With the Wannier-Mott model (on r2SCAN's masses and permittivity), we obtain for CuGa2Te3I [Cm] an exciton radius in the hydrogenic Wannier-Mott model of 24.6 angstrom and a Wannier-Mott exciton binding energy of 0.033 eV.